Computed values

formula & symmetry & system & method & specific surface energy [J m-2] \\
\hline
ScVO$_3$ & R$\bar{3}$ & (11$\bar{2}$0) facet, 7.7 Å thick film & PET-OMat-S (machine-learned potential) & 1.38 \\